formula  space group  theory  resistivity times mean free path along worst axis [×10⁻¹⁶ Ω m²]
Hf-Cu-Al compound Hf3Cu2Al3  No. 63  r²SCAN  21.0